DFT results

orthorhombic Cd2GaTaBi4 (space group Pmm2) was studied in r2SCAN, where its volume equals 35.2 Å³/atom.
Within PBE, cubic CsKRuF6 (space group F-43m) is found to have a volume of 20.5 Å³/atom.
monoclinic AlNbO4 (space group C2/m) (+1% uniaxial strain along [100]) was studied in PBE, where its volume equals 12.1 Å³/atom.
Within CHGNet 0.3.0 (machine-learned potential), Cs2PbSe3 (space group C2/m) is found to have a volume of 43.1 Å³/atom.
rhombohedral Sn5Si9 (space group R3m) was studied in PET-OMAD-S (machine-learned potential), where its volume equals 24.7 Å³/atom.
Within GFN1-xTB (tight binding), monoclinic ordered Zr0.25Ti0.75O2 (space group C2/m) (biaxially strained by +2% in the (001) plane) is found to have a volume of 10.0 Å³/atom.
NiAg2Cu4 (space group I4mm) was studied in PET-OMat-S (machine-learned potential), where its volume equals 13.3 Å³/atom.
Within r2SCAN, hexagonal CaZn2 (space group P6/mmm) (biaxially strained by -1% in the (0001) plane) is found to have a volume of 21.5 Å³/atom.